DFT results

When C$_{8}$H$_{12}$ClCu (P$\bar{1}$) is calculated with r2SCAN+rVV10, the hole mass 16° off [1$\bar{1}$0] is 15 m_e and the hole mass 15° off [110] is 40 m_e.
When chromium tungsten oxide (CrW$_{3}$O$_{12}$) (P1) is calculated with r2SCAN meta-GGA, the hole mass 12° off [110] is 1.9 m_e, the hole mass 10° off [1$\bar{1}$0] is 3.2 m_e and the hole effective mass perpendicular to the ab plane is 10 m_e.